Simulation summary

Y(SeO3)F (P2_1/c) by r²SCAN → electric field gradient (EFG) Vzz at yttrium nuclei -3.96 ×10²¹ V/m², asymmetry parameter η of the Y EFG tensor 0.83, electric field gradient (EFG) Vzz at selenium nuclei -36.3 ×10²¹ V/m², asymmetry parameter η of the Se EFG tensor 0.19, electric field gradient (EFG) Vzz at fluorine nuclei 3.47 ×10²¹ V/m², asymmetry parameter η of the F EFG tensor 0.54